Computed values

Formula  System  Theory  Remark  Result
CH3CH2CH2 on Si-terminated NiSi2(111)  -  optB88-vdW//rev-vdW-DF2  the same calculation in rev-vdW-DF2 missed its lab check  formation energy (against CH4(g) and H2(g)) 0.90 eV
slab model of the monoclinic Hf0.5Zr0.5O2 (-111) surface (P21/c, free-standing, 6 cation layers)  alternating Hf and Zr planes, 2×1 supercell, clean surfaces  r²SCAN+rVV10  this method missed its lab check  change from the bulk in the spacing between cation layers 1 and 2 (counted from the surface, mean of both faces) 0.5 %; change from the bulk in the spacing between cation layers 2 and 3 (counted from the surface, mean of both faces) 0.2 %; change from the bulk in the spacing between cation layers 3 and 4 (counted from the surface, mean of both faces) 0.2 %
isolated neutral Mn–Pd diatomic system  lowest potential curve found, separated-atom asymptote set to zero  scalar-relativistic MP2  not checked against measurements  interaction energy (0.3 Å apart) 7495.7 eV; interaction energy (0.35 Å apart) 5033.8 eV; interaction energy (0.4 Å apart) 3505.6 eV; interaction energy (0.45 Å apart) 2511.6 eV; interaction energy (0.5 Å apart) 1849.6 eV; interaction energy (0.6 Å apart) 1011.7 eV
polar orthorhombic (Pca21) ZrO2 with Lu on 6.25% of the cation sites and compensating vacancies on 1.56% of the O sites  (111) film at -2% biaxial strain, one quasi-random Zr30Lu2O63 cell, single domain, axis 1 the long one and 3 along the polarization as counted from fluorite  DFT-LDA  not checked against measurements  elastic constant C11 416 GPa; elastic constant C22 395 GPa; elastic constant C33 375 GPa; elastic constant C23 141 GPa; elastic constant C13 155 GPa; elastic constant C12 193 GPa